First-principles data

When hexagonal LuOs2Be3 (No. 191) is calculated with r2SCAN, the formation energy is -0.2 eV atom⁻¹.
When monoclinic ordered ZrBr1.5Cl0.5 (No. 6) is calculated with r2SCAN+rVV10, the formation energy is -1.6 eV atom⁻¹.
We ran r2SCAN on orthorhombic Na2Pt3S4 (No. 69) and found that its formation energy is -0.7 eV atom⁻¹.
We ran r2SCAN+rVV10 on Ta4TeBr (P4mm) and found that its formation energy is -0.2 eV atom⁻¹.
We ran r2SCAN+rVV10 on trigonal RbAl2NbO6 (No. 162) and found that its formation energy is -2.9 eV atom⁻¹.
We ran r2SCAN on LiYZrO4 (Pbcm) and found that its formation energy is -3.4 eV atom⁻¹.
We ran r2SCAN on hexagonal SrAlSn (No. 187) and found that its formation energy is -0.5 eV atom⁻¹.
When tetragonal TiMnSb (No. 129) is calculated with r2SCAN, the formation energy is -0.4 eV atom⁻¹.
We ran PBE on 2-MnP4 (P-1) and found that its formation energy is -0.4 eV atom⁻¹.
When monoclinic Zn3VSiN5 (No. 4) is calculated with r2SCAN, the formation energy is -0.7 eV atom⁻¹.
We ran r2SCAN on Na2Cu5S5 (P-6m2) and found that its formation energy is -0.6 eV atom⁻¹.
We ran PBE on TlBO3 (R-3c) and found that its formation energy is -1.5 eV atom⁻¹.
We ran r2SCAN on cubic Ti6MoIr (No. 200) and found that its formation energy is -0.2 eV atom⁻¹.
When monoclinic La2MnNbO6 (No. 14) is calculated with r2SCAN, the formation energy is -3.1 eV atom⁻¹.
We ran PBE on tetragonal SrCa2FeTe4Cl (No. 140) and found that its formation energy is -1.2 eV atom⁻¹.
We ran r2SCAN on orthorhombic LaBiO2Te (No. 62) and found that its formation energy is -2.1 eV atom⁻¹.
We ran HSE06 on rhombohedral KYBe2F8 (No. 155) and found that its formation energy is -3.6 eV atom⁻¹.
When cubic NiCrF6 (No. 225) is calculated with r2SCAN, the formation energy is -2.5 eV atom⁻¹.
We ran r2SCAN on cubic BaAu (No. 225) and found that its formation energy is -0.8 eV atom⁻¹.
When tetragonal GdZnI5 (No. 85) is calculated with r2SCAN, the formation energy is -1.2 eV atom⁻¹.
When orthorhombic YMnFeO4 (No. 74) is calculated with r2SCAN, the formation energy is -2.4 eV atom⁻¹.
We ran r2SCAN+rVV10 on tetragonal ThSb2 (No. 129) and found that its formation energy is -0.9 eV atom⁻¹.
We ran r2SCAN+U on orthorhombic Ba4La2Ni3O10 (No. 69) and found that its formation energy is -2.5 eV atom⁻¹.
We ran PBE on monoclinic LiB6S3 (No. 12) and found that its formation energy is -0.4 eV atom⁻¹.